According to rev-vdW-DF2, adsorbed H₂ on the Al-terminated (100) surface of RuAl at a preadsorbed Al coverage of 7.4 atoms nm⁻² (1.07 nm² cell) (remark: a stray imaginary mode, so a lower structure may lie near) has a d(H–H) in the adsorbate of 0.76 angstrom. According to a mean-field microkinetic model on rev-vdW-DF2 (worse than guessing on published processes), thermal ALD of TiAl on Al-terminated γ-TiAl(110) from Ti(C6H6)2, then AlH3(N(CH3)3) (doses: 10 Pa for 2 s then 100 Pa for 10 s, with 5 s purges) (remark: this model missed its lab check; the model has no sink for the precursor's carbon, so any that stays limits growth; some by-products' volatility is assumed; saturation is unsure, as dense layers rebuild the surface; the cycles deposit an excess of the co-reactant's metal; the co-reactant alone keeps depositing its own metal) has a net Al GPC at 200 °C of 1.3 atoms/nm², a net Ti GPC at 200 °C of 0.00 atoms/nm², a net Al GPC at 300 °C of 200 atoms/nm² and a net Ti GPC at 300 °C of 0.00 atoms/nm².